Calculated properties

| Compound | Space group | Case | Method | Remark | Result |
|---|---|---|---|---|---|
| V_O near the a-ZrO2/a-SiO2 interface | - | 4.0 Å into the amorphous ZrO2 from interface 2, at a site bonded to 3 Zr | HISS | one site in one model; shallow levels aren't counted; a nearby site is lower; a lower state of another sort isn't counted; a charge that is stable in HSE06 wasn't tried in r2SCAN; a lower structure may be missing | stable charge state at the VBM of amorphous ZrO2 2 e; thermodynamically stable charge state for EF at the a-ZrO2 CBM -1 e |
| bare monoclinic ZrO2(-111) | - | reaction Zr* + 2 In(CH3)3(g) → [2 In in Zr's place, with 2 CH3 adsorbed]* + Zr(CH3)4(g) at a top Zr atom (originally bonded to 6 O), 1.33 nm² cell | rev-vdW-DF2//r2SCAN+rVV10 | not checked against measurements; a state may be metastable | ΔE_rxn of the conversion 3.10 eV |
| surface reaction Ta(CH3)3Cl2(a) → Ta(CH3)2Cl2(a) + CH3(a) on Al-terminated Al3Ta(110) with H preadsorbed at 17.2 atoms nm⁻² | - | 1.4 nm² cell | rev-vdW-DF2 | this method missed its lab check on clean surfaces' barriers; the surface itself rearranges; the layer rearranges into a higher form than its reference, and a lower one may exist; the search may have missed a lower arrangement of the layer; may include a further rebuilding of the surface; any barrier to entering the layer is left out; only an estimate, as no saddle converged; DFT didn't follow the whole path | energy of the activated complex relative to the reactant in the gas phase 0.29 eV |
| reaction H2* + Cl* → HCl* + H* on Si-terminated IrSi(011) (axes b < a < c) precovered with 8.9 Cl per nm² | - | 1.57 nm² cell | optB88-vdW//rev-vdW-DF2 | the same calculation in rev-vdW-DF2 missed its lab check on clean surfaces' barriers | activation energy Ea (reference: reactants adsorbed separately) 0.83 eV; reverse reaction barrier with respect to separately adsorbed products 1.07 eV |
| A-lanthanum oxide | - | V_O–Al_La center, charge +1, at a 6-fold site of O, C1 but nearly Cs symmetry, local vibrational mode: the 3rd highest of 4, mostly of atoms other than the defect's Al | DFT-r2SCAN | - | fraction of the mode's kinetic energy on one O atom 1.81 Å from the defect Al atom 0.44; KE(O)/KE(mode) for O at 1.80 Å from defect Al (maximum over 3 such atoms) 0.21; KE(O)/KE(mode) for O at 1.80 Å from defect Al (2nd highest ratio of 3 such atoms) 0.17; proportion of the vibrational mode's kinetic energy carried by an O neighbour 1.80 Å away from the Al of the defect (3rd greatest share of 3 such neighbours) 0.11; proportion of the vibrational mode's kinetic energy localised on the aluminum of the defect 0.05 |
| non-crystalline SiOₓ of composition x = 1.75 (Si40O70 cell) | - | one He atom, at one cell's lowest site, centred 3.09 Å from the nearest atom of the undisturbed glass, closest contact He to O 3.10 Å | PBE0-D3(BJ) on r2SCAN+rVV10 geometries | not checked against measurements; the glass is a bond-switching model | incorporation energy relative to the isolated gas species (negative if bound) -0.06 eV |
| amorphous-phase Nb2O5 | - | reaction Nb-O + NH3 → Nb-NH2 + H-O of one molecule with one Nb-O bond, at one 2 Å bond picked as typical, with the attacked Nb bonded to 6 O, and the leaving O to 2 Nb at an angle of 148° to the bond | r2SCAN on r2SCAN+rVV10 geometries | not checked against measurements; a learned potential made the glass; other bonds change too; the search is unsure in glasses with a metal | initial-state energy (molecule next to the bond) referenced to the free gas and the bare glass -0.67 eV |
| gas-phase dissociative electron attachment e⁻ + AlCl2(hmds) → AlCl(hmds)⁻ + Cl | - | hmds: bis(trimethylsilyl)amido | r2SCAN-D4//ωB97X-D3(BJ) | not checked against measurements | thermochemical threshold Eth(0 K) 3.40 eV |
| β-Si3N4(0001) with surface Si-H and NH densities of 6.0 and 6.0 nm⁻² | - | etch step (*N)2(*NH)SiH + HF(g) + H2O(g) → (*N)(*NH)SiHF + *NH + H2O(g) (HF breaking the Si-N back bond (to *N), with H2O as the proton's relay), 1.50 nm² cell | rev-vdW-DF2//r2SCAN+rVV10 | not checked against measurements; a better way to the gas may need less | energy required to desorb the volatile reaction product 0.28 eV |
| Ti(CH3CH(CH3)O)4 adsorbed on Si-terminated C54-TiSi2(111) precovered with 7.7 CH3 per nm² | - | 1.82 nm² cell | RPBE//rev-vdW-DF2 | the same calculation in rev-vdW-DF2 missed its lab check on clean surfaces; the surface itself rearranges; an adsorbed state may be short-lived; the clean surface was searched harder than the layer; it binds differently on the clean surface | adsorption energy relative to that on the clean surface (positive = destabilized) 0.18 eV |
| pre-reaction complex of the gas-phase silylation SnCl2 + SiH2Cl2 → Sn(SiHCl2)Cl + HCl | - | singlet | PW6B95-D3(BJ)//ωB97X-D3(BJ) | not checked against measurements | 298 K enthalpy referenced to the isolated reactants -29.3 kJ/mol |
| amorphous In-Zn oxide (In:Zn = 1:3) | - | O atom (bonded to 4 Zn at 1.96 to 2.05 Å), defect-free, quenched sample 5 | HSE06 on r2SCAN geometries | such values missed their lab check; a learned potential made the glass | C_Q (e²qQ/h) of ¹⁷O -1.58 MHz |
| gallium arsenide (GaAs) | F-43m | full screw dislocation, Burgers vector 1/2⟨110⟩, line along ⟨110⟩, core structure: glide set, reconstructed with a double period, dipole array with cores 20 Å apart | dielectric-dependent r2SCAN hybrid on r2SCAN geometries | not checked against measurements | line energy of the dislocation, sum of core energy and elastic strain energy 0.831 eV/Å |
| α-cristobalite SiO2(101) surface with 4.9 single silanol groups per nm² | - | Br atom (bonded to In; accepting an H bond from O; one of 3 alike) of intact adsorbed InBr3, coverage 0.61 per nm² | r2SCAN on r2SCAN+rVV10 geometries | - | ground-state partial charge on Br from Bader analysis -0.52 e; Bader charge on core-ionised Br, counting the hole's positive charge 0.16 e; change in adsorbate Bader electron population from the ground state to the core-hole state (overestimates electron transfer) 0.09; CLS_max − CLS_min for Br 3d5/2 over like atoms (initial state) 0.30 eV |
| bare rutile TiO2(110) | - | reaction Si2Cl6 → SiCl3* + SiCl3* (dissociative adsorption; SiCl3 = trichlorosilyl), 1.15 nm² cell | r2SCAN+rVV10 | not checked against measurements; sensitive to the slab's thickness | reaction energy relative to the separated reactants -1.74 eV |
| rhombohedral perovskite lanthanum aluminate | - | V_La–N_O center, in its lowest form at each charge | DFT-HSE06 | rough, as the host's stress is far from linear; not checked against measurements | defect relaxation volume in charge state +2 at EF = E_VBM 6.9 Å^3; relaxation volume ΔV_rel of the +2 charge state, Fermi energy at the conduction band edge 4.0 Å^3; dE_f/dε_∥ ((001) biaxial strain, tension positive, charge state +2, EF = E_VBM) -144 meV/%; lowest slope of formation energy vs. tensile strain among defect orientations, uniaxial stress along [100], charge +2, Fermi level at the valence band maximum -127 meV/%; upper limit over orientations of the formation energy vs. tensile strain slope, uniaxial stress along [100], charge +2, Fermi energy at the valence band edge 28 meV/% |
| amorphous HfO2 initially with 6.7 OH per nm², after 6.7 per nm² of the OH were replaced with Br | - | recoil ejection of HfBr3 from the surface, kick along the outward normal to the group HfBr3 as a whole with ligands that it shared with its neighbours, which has 2 Hf-O and 1 Br-Hf bonds to the surface and whose Hf lies 2.07 Å below the highest atom, 1.19 nm² cell at 0 K, one trajectory after a recoil of 10.58 eV, the departing fragment being the kicked atoms with any ligands that hung on them, less any that have broken away | r2SCAN molecular dynamics | a learned potential made the glass | restoring force on the departing fragment at 26.04 fs 4.44 eV/Å; restoring force on the departing fragment at 50.04 fs 2.50 eV/Å; restoring force on the departing fragment at 80.04 fs 3.62 eV/Å; restoring force on the departing fragment at 113.04 fs 0.25 eV/Å; restoring force on the departing fragment at 149.04 fs 3.29 eV/Å; restoring force on the departing fragment at 191.04 fs 2.59 eV/Å |
| regular Si-O bond near the interface of an orthorhombic HfO2(100) film on amorphous SiO2 | - | 0.6 Å into the amorphous SiO2 from interface 1, total charge 0, reaction: Si-O + H2 → Si-H + H-O | HISS | one path at one site in one model; may include a change elsewhere in the stack; not checked against measurements | ΔE‡ (forward) 2.89 eV; Ea,rev 0.64 eV; ΔE_rxn 2.24 eV |
| 4H-silicon carbide | - | O_C–N_C center, on the hexagonal site of C and the hexagonal site of C, net spin 0 μB at charge +3 and 1 μB at charge +2 | HISS | the pair isn't bound at some charges; one vibration describes it poorly; such barriers missed their lab check, and real ones can be far lower | classical barrier for hole capture at charge state +2 (configuration-coordinate diagram) 0.32 eV |
| amorphous 3:2:1 indium-gallium-zinc oxide | - | In atom (with a share of the trapped electrons; neighbours O at 2.14, 2.26, 2.27 and 2.34 Å; nearest metal In at 3.00 Å; 4.72 Å from the defect) at interstitial H (charge -1; as a hydroxyl; nearest metals In at 2.4 Å, Zn at 2.4 Å, In at 2.5 Å, Ga at 2.6 Å and In at 3.1 Å) | DFT-r2SCAN | a learned potential made the glass; metals trap two of the electrons, and in HSE06 such forms are almost never as stable as charge +1 | excess s-electron population in the atomic sphere over that of the same atom in the absence of the defect 0.15 |
| phosphorus-doped oxide (PSG) with 1 P per 8 Si (Si32P4O74 cell) | - | reaction P-O + CH3OH → P-OCH3 + H-O of one molecule with one P-O bond, at one 1.56 Å bond picked as typical, with the attacked P bonded to 4 O, and the leaving O to 1 P and 1 Si at an angle of 124° to the bond | r2SCAN+rVV10 | the glass is a bond-switching model; the highest of 2 saddles; the H passes by way of another atom; a higher saddle may lie on the way | theoretical gamma-point energy gap of the simulation cell at the TS geometry 5.29 eV |
| zinc-blende cadmium telluride | - | Te_i, net spin 1 μB at charge +1 and 0 μB at charge 0 | DD-r2SCAN | such values missed their lab check | vertical emission energy for radiative electron capture at charge state +1 1.09 eV; vertical absorption energy for exciting an electron from the defect at charge 0 to the conduction band 1.62 eV; Eem for hole capture at q = 0 (vertical, if radiative) 0.18 eV; vertical photoionisation energy for hole release from charge state +1 0.71 eV |
| H-covered Si(111) (one H on each first-layer Si) after incorporating 1.7 HF units per nm² of surface | - | recoil ejection of Si(SiH)F2 from the surface, kick along the outward normal to the group Si(SiH)F2 as a whole, which has 3 Si-Si bonds to the surface and whose Si lies 2.98 Å below the highest atom, 1.15 nm² cell at 0 K, one trajectory after a recoil of 24.88 eV | r2SCAN molecular dynamics | - | maximum substrate atom displacement at the moment of SiF2(SiH) escape 0.43 angstrom |
| bixbyite yttrium oxide | - | Si_Y–N_O center, charge 0, C1 symmetry, local vibrational mode: the highest of 4, mainly a stretch of Si-N | DFT-r2SCAN | its lab check passed, but had no case like this | ν_harm 795 cm-1; harmonic LVM frequency (defect nitrogen as ¹⁵N instead of ¹⁴N) 779 cm-1; harmonic wavenumber for ²⁸Si → ³⁰Si isotopic substitution at the Si atom of the defect 787 cm-1 |
| HZO (HfZrO4) | Pc | V_O–Sc_Hf center, on the O site with 2 Hf + 1 Zr neighbours at a mean 2.11 Å, net spin 1 μB at charge -2 and 0 μB at charge -3, in a metastable form at charge -2 | DFT-r2SCAN | the pair isn't bound at some charges; the host also self-traps holes; such energies were too low in their lab check | Eem for hole capture at q = -3 (vertical, if radiative) 3.48 eV |
| Ga2O3 with an amorphous structure | - | Ga atom (bonded to 5 O; 3.60 Å from the defect) at interstitial H (charge +1; as a hydroxyl; nearest metals Ga at 2.3 Å, Ga at 2.6 Å, Ga at 2.7 Å, Ga at 2.7 Å and Ga at 2.9 Å) | HSE06 on r2SCAN geometries | such values missed their lab check; a learned potential made the glass | gallium-71 quadrupolar coupling C_Q 17.7 MHz |
| Mo(110) (clean surface) | - | surface Mo atom (bonded to 10 Mo, and to Cl of the adsorbate; level with the adsorbate-free surface's top heavy atom; one of 6 alike) beside reacted WOCl4 (split into Cl3OW (on Mo) and Cl (on Mo)), coverage 0.89 per nm² | RPBE ΔSCF on r2SCAN+rVV10 geometries | its lab check passed, but had no case like this; other products may be lower | binding energy of the Mo 3d5/2 photoemission line (zero at the Fermi level, calibrated using one measured line) 227.71 eV; Mo 3d5/2 binding energy shift relative to the substrate peak -0.19 eV |
| Ti2N | P42/mnm | I trapped at a vacancy of N, I next to 8 Ti and 3 N, host Ti displaced off the lattice sites, including the vacancy's formation, I taken from HI with release of H2, removed N referred to the pure element | RPBE on rescaled r2SCAN geometries | not checked against measurements | dissolution energy neglecting zero-point vibrations 9.55 eV; solution energy including r2SCAN zero-point energy 9.58 eV |
| reaction Ru(chd)(CO)3* + O* → Ru(cyclo[CH2CHCHCHCHCH])(CO)3* + OH* on Ru(10-15) precovered with 5.9 O per nm² | - | 1.69 nm² cell, chd: 1,3-cyclohexadiene | optB88-vdW//rev-vdW-DF2 | the same calculation in rev-vdW-DF2 missed its lab check on clean surfaces' barriers; a ligand is bound by another atom than usual; the layer rearranges into a higher form than its reference, and a lower one may exist; an adsorbed state may be short-lived; the search may have missed a lower arrangement of the layer | activation energy Ea (reference: reactants adsorbed separately) 1.42 eV |
| reaction NH* → H* + N* on Al/Cu-terminated η2-CuAl(001) (axes b < c < a) | - | - | r2SCAN+rVV10//rev-vdW-DF2 | not checked against measurements | reaction energy relative to isolated adsorbed species, without coadsorbate interactions 0.41 eV |
| clean Ge(100)-p(2×2) with buckled dimers | - | surface Ge atom (bonded to 3 Ge, and to Sn of the adsorbate; 0.8 Å below the adsorbate-free surface's top heavy atom) beside the adsorbed product of the step Sn(NMe2)4 → Sn(NMe2)3* + NMe2*, coverage 0.78 per nm² | r2SCAN on r2SCAN+rVV10 geometries | the product may have lower forms | ground-state partial charge on Ge from Bader analysis -0.08 e; Bader charge on core-ionised Ge, counting the hole's positive charge -0.38 e |
| dissociation of Rh(acac)(CO)2* into Rh(CO)2* and acac* on Rh(111) holding 15.9 Zn adatoms per nm² | - | 1.57 nm² cell, acac: acetylacetonate | harmonic transition-state theory on optB88-vdW//rev-vdW-DF2 | the same calculation in rev-vdW-DF2 missed its lab check on clean surfaces' barriers; the saddle is mainly another motion than the bond's breaking; may be too fast, as any rise to the separated fragments isn't counted | log10(k1/s⁻¹), forward step, T = 200 °C 11.4; log10(k1/s⁻¹), forward step, T = 300 °C 11.8; log10(k1/s⁻¹), forward step, T = 400 °C 12.1; log10 of the reactive sticking probability at 300 °C 0.0 |